crystal; symmetry; system; method; remark; substitution energy [eV]
YSi₃; #139; Ti_Y (17-fold site), 1 of 8 replaced; SOGGA; -; 1.45
ordered MoVS₀.₅Te₃.₅; #156; Ta_V (6-fold site), 1 of 6 replaced; HSE06 hybrid DFT; doubtful: it includes the strain energy of another functional's geometry; -0.05
MgSnO₂; #40; N_O (next to 1 Mg and 3 Sn), 1 of 16 replaced; revTPSS; doubtful: it includes the strain energy of another functional's geometry; 4.34
Sr2MgZn; R3m; Sn substituting for Mg, 1 in 7; rev-vdW-DF2; doubtful: it includes the strain energy of another functional's geometry; -1.04